First-principles data

Compound & Symmetry & Case & Theory & Remark & CBM effective mass [m₀] \\
\hline
CsAlTe$_2$ & C2/c, no. 15 & - & TASK & - & 0.82 \\
C2H4N2Te2 & P21/c & on the lattice of C2H4N2Se2 & HSE06+D3 & - & 0.86 \\
AlGaSe$_2$ & Cm, no. 8 & - & LDA & doubtful & 0.15 \\
MgGa$_2$Se$_4$ (magnesium gallium selenide) & P$\bar{4}$2m, no. 111 & - & LDA & - & 0.14 \\
W4SeTe7 & P3m1 & - & rSCAN & - & 0.48 \\
NiHgF$_6$ & R$\bar{3}$, no. 148 & - & TASK & doubtful & 5.03 \\
LiLuNiPb & F$\bar{4}$3m, no. 216 & - & GGA-PBEsol & - & 0.66 \\
InGaAlN$_3$ & P3m1, no. 156 & - & r²SCAN & - & 0.16 \\